When PtGeS (Pca21, no. 29) is calculated with HSE, the calculated least direct gap is 2.00 eV, the density is 9.83 g/cm³ and the energy above competing phases is -172 meV/atom.